Calculated properties

Q: What does rMS-RPBEl give for Ge substituting for P in NiAs-type AlP (space group P63/mmc) (1 in 24) (remark: doubtful: it includes the strain energy of another functional's geometry)?
A: The substitution energy E<sub>sub</sub> is 1.7 eV.